When LiRa2AtO6 (Fm-3m) is calculated with HSE06 hybrid DFT, the calculated band-gap energy is 2.35 eV.
When Cm2SiAt2 (P-3m1) is calculated with r²SCAN+rVV10, the spin polarization of the current is 100 %.